Simulation summary

compound  space group  system  method  remark  result
bare Ru(0001)  -  reaction Ti(NMe2)4 → C8H23N4Ti* + H* (by C-H scission; Ti(NMe2)4 = tetrakis(dimethylamido)titanium) at a full inhibitor layer of acetic acid (bound by AcOH → C2H3O2* + ½ H2; 7.6 per nm²), less one molecule per cell,, 1.57 nm² cell, gas at 10 Pa  transition-state theory on r2SCAN+rVV10  not checked against measurements; a product has no bond to the surface, and might desorb; assumes that the H is carried off; with estimated vibrations  log10 of the net rate per site in s⁻¹, ignoring competing reactions (150 °C) -12.7; log10 of the net rate per site in s⁻¹, ignoring competing reactions (250 °C) -11.6; log10 of the net rate per site in s⁻¹, ignoring competing reactions (350 °C) -10.8
gas-phase dissociative ionization e⁻ + Al(nPr)Cl2 → AlCl2 + nPr⁺ (rearranged) + 2 e⁻  -  -  r2SCAN-D4//ωB97X-D3(BJ)  not checked against measurements  thermochemical threshold energy at 0 K 10.32 eV
GaSb  F-43m  substitutional Zn solute on the Ga site at a coherent (111) twin boundary, a rotation twin, charge -1  r²SCAN  not checked against measurements  segregation energy (on the site nearest the fault plane, negative if bound, from the side of the polar fault on which the guest's energy is lower) 0.018 eV; segregation energy (on the lowest site near the fault, negative if bound, from the side of the polar fault on which the guest's energy is lower) 0.008 eV
loss of H2O from ZrCl4(OH2) to give ZrCl4 in the gas phase  -  -  r2SCAN-D4//ωB97X-D3(BJ)  not checked against measurements  bond dissociation energy at 0 K 0.61 eV
CaSi2  R-3m  complex of one Si atom on an Ca site and one Ca vacancy  r2SCAN + transition-state theory with r2SCAN vibrations  this method missed its lab check on diffusion in compounds; a lower path may exist  log10 of the defect's own diffusion coefficient in cm²/s at 300 °C (in the basal plane) -9.4
amorphous Ga2O3  -  H atom (neighbours Ga at 1.56 Å (which has 3 O), Ga at 1.97 Å (4 O); nearest O at 2.19 and 2.55 Å) at an O vacancy holding two H (charge 0; as two H on metals; the missing O was bonded to 4 Ga; nearest metals Ga at 1.8 Å, Ga at 2.1 Å, Ga at 2.2 Å, Ga at 2.3 Å and Ga at 3.2 Å)  HSE06 on r2SCAN geometries  such values missed their lab check, which had only other elements; a learned potential made the glass  quadrupole coupling C_Q of ²H 0.083 MHz; field-gradient asymmetry η 0.32
surface decomposition of SiHOH* to SiOH* + H* on the Si termination of tetragonal-phase MoSi2(112)  -  -  harmonic transition-state theory on rev-vdW-DF2  this method missed its lab check on barriers; the surface itself rearranges  log10 of the backward rate constant in s⁻¹ (300 °C, per site at unit coverages) 5.2
BHOC(CH3)(CHC(CH3)(O)) adsorbed on Mo(111)  -  -  rev-vdW-DF2  -  shortest bond from adsorbate B to surface Mo 2.29 Å; shortest bond from adsorbate H to surface Mo 1.86 Å; shortest bond from adsorbate O to surface Mo 2.03 Å; shortest bond from adsorbate C to surface Mo 2.24 Å; B-H bond length within the adsorbate 1.32 Å; B-O bond length within the adsorbate 1.46 Å